DFT results

Task: estimate the harmonic transition-state theory on rev-vdW-DF2 result for H transfer to the surface (SiH₃N(CH₃)₂* → SiH₂N(CH₃)₂* + H*) on the Si-terminated TaSi₂(101̄2) slab with a preadsorbed Ta layer of 17.7 atoms nm⁻² (1.53 nm² cell) (remark: this method missed its lab check on clean surfaces' barriers; the layer has a lower arrangement that the search missed; may be too fast, as any rise to the separated fragments isn't counted).
Answer: reactive sticking coefficient at 300 °C (log10) 0.0

Q: What does harmonic transition-state theory on r²SCAN+rVV10//rev-vdW-DF2 give for the reaction Al(N(CH3)2)3* → Al(N(CH3)2)2* + N(CH3)2* on Al/Ni-terminated NiAl(110) precovered with 1.2 iPr-amd per nm² (1.64 nm² cell, iPr-amd: N,N'-diisopropylacetamidinate) (remark: the same calculation in rev-vdW-DF2 missed its lab check on clean surfaces' barriers; any barrier to entering the layer is left out; may be too fast, as any rise to the separated fragments isn't counted)?
A: The common logarithm of the reaction probability per surface collision from the gas phase at 300 °C, layer blocking not included is 0.0.

Task: estimate the harmonic transition-state theory on r²SCAN+rVV10//rev-vdW-DF2 result for SiH₂I₂* → SiH₂I* + I* on Co/Si-terminated CoSi(100) with 3.2 Me-amd per nm² (1.56 nm² cell, Me-amd: N,N'-dimethylacetamidinate) (remark: the same calculation in rev-vdW-DF2 missed its lab check on clean surfaces' barriers; the layer has a lower arrangement that the search missed; the saddle has no imaginary mode on a rigid slab; any barrier to entering the layer is left out; the saddle is mainly another motion than the bond's breaking; the slab's lower magnetic state isn't used).
Answer: common logarithm of the reaction probability per surface collision from the gas phase at 300 °C, layer blocking not included -2.8

Task: estimate the harmonic transition-state theory on rev-vdW-DF2 result for the reaction SiH4* → SiH3* + H* on Si-terminated MnP-type RhSi(011) (axes b < a < c) precovered with 4.4 PF3 per nm² (1.58 nm² cell) (remark: this method missed its lab check on clean surfaces' barriers; any barrier to entering the layer is left out; no saddle was found on the path).
Answer: common logarithm of the reaction probability per surface collision from the gas phase at 300 °C, layer blocking not included -0.8